First-principles data

| Crystal | Symmetry | System | Method | Remark | Result | measured |
|---|---|---|---|---|---|---|
| SrIn2SnO6 | No. 148 | - | DFT-HSE06 | doubtful | hole mass (harmonic mean over directions) 1.747 m_e | - |
| La2Ni4GaAl3 | No. 115 | using the La2Pt4GaAl3 cell parameters | DFT-PBEsol | - | mean distance to the nearest neighbour 2.655 Å; mean distance from the Ni site to its first shell of neighbours 2.510 Å | - |
| distorted-rutile NbO2 | No. 88 | ε_biax = +0.5% in the (001) plane | DSH | - | calculated band gap 1.5 eV | unstrained NbO2 (I41/a): band gap 0.88 eV |
| Zr3InN2 | No. 194 | at 16 GPa | DFT-r2SCAN | - | calculated band gap 0.0 eV | - |
| Au | - | ε_biax = -0.75% in the (111) plane | DFT (LDA) | - | calculated band gap 0.0 eV | unstrained Au (Fm-3m): band gap 0 eV (a metal, no gap) |
| WP2 | No. 12 | shear strain of +2.25% between the [010] and [100] directions | SevenNet-l3i5 (machine-learned potential) | - | energy relative to the unstrained cell 1.318 meV/atom; shear stress 1.253 GPa | - |
| Cs2GeCl3Br | No. 107 | using the Cs2SnCl3Br cell parameters | GW (G0W0@HSE06) | - | calculated band gap 3.7 eV | - |
| Hf4Se5S3 | No. 6 | Pm chemical order, 50% hetero-pairs | PET-OMAD-S+D3(BJ) (machine-learned potential) | - | formation energy -1.4 eV per atom | - |